DFT results

DFT (LDA) gives ordered Sn0.75Ge0.25Se in Pm-3m an ω_max(Γ) of the simulation cell of 111.2 cm-1. DFT-PBE predicts that the (10-10) surface of MnNiTe2 in P-3m1 (13.9 Å film) has a D(E) averaged from about 0.2 eV below to about 0.2 eV above EF of 0.527 states/eV per atom, a spin polarization ratio near the Fermi energy of 12.47 % and a largest on-site spin moment of 3.625 Bohr magnetons. DFT-r2SCAN predicts that Al substituting for Ni in NiCu2 in Fm-3m (1 in 8) (remark: doubtful: the moment doesn't fit the electron count, so bands are partly filled on this k-mesh) has a total magnetic moment per cell of 1.296 Bohr magnetons and a largest on-site spin moment of 0.145 Bohr magnetons. DFT (LDA) predicts that La4Mn7CoGe4 in R3m has a volume of 18.1 Å3/atom. PET-MAD-S 1.6 (machine-learned potential) gives Sb substituting for Ge (site 3 of 3) in SnSi5Ge6 in P31m (1 in 18) a substitution energy of 0.54 eV. DFT-PBE predicts that the (110) surface plane of HfZrCN in P4/mmm (4.6-Å-thick slab) (remark: doubtful: it includes the strain energy of another functional's geometry) has a surface energy of 1.69 J/m². DFT-r2SCAN predicts that the (010) surface of CaAg in Cmcm (11.4 Å film) has a work function of 2.72 eV. PBE+D3(BJ) predicts that Te_S (site 2 of 7) in ordered W0.5Mo0.5S1.75Se0.25 in P3m1 (substituted fraction x = 1/28) has a substitution energy of 1.51 eV. DFT-PBE gives the (10-10) surface of PdNiBi2 in P-3m1 (11.0 Å film) a D(E) averaged from about 0.2 eV below to about 0.2 eV above EF of 0.697 states/eV per atom. r²SCAN+SOC gives the (010) surface plane of LiAuAsCl in Pmmn (14.3-Å-thick slab) a work function of 4.91 eV. DFT (LDA) predicts that the (001) surface plane of alpha-lanthanum dicarbide (9.8-Å-thick slab) has a D(E) averaged from about 0.2 eV below to about 0.2 eV above EF of 0.401 states/eV per atom. DFT-PBEsol gives the (100) surface plane of CoNbO4 in C2/m (11.5-Å-thick slab) (remark: doubtful: the cells may differ in a second way, such as a distortion that only some of them made, so their differences needn't come from the stated change) an E_vac − E_VBM of 6.86 eV. DFT-PBE gives BaCuGaP2 in I-4m2 a unit-cell parameter a of 3.956 angstrom, a c lattice constant of 13.24 angstrom, a mass density of 5.330 g/cm3, a ⟨dNN⟩ of 2.638 angstrom and a smallest interatomic separation of 2.459 angstrom. DFT-PBE gives ordered PbS0.25Se0.25Te0.5 in Pmm2 an orientationally averaged effective hole mass (harmonic average) of 0.119 m_e. optB88-vdW predicts that V_S⁰ (site 3 of 5) in Pt3SeS5 in P3m1 (36-atom simulation cell) has a D(E) averaged from about 0.4 eV below to about 0.4 eV above EF of 0.216 states/eV per atom. DFT-r2SCAN predicts that CSi7 in Amm2 has a D(E) averaged from about 0.4 eV below to about 0.4 eV above EF of 0.082 states/eV per atom.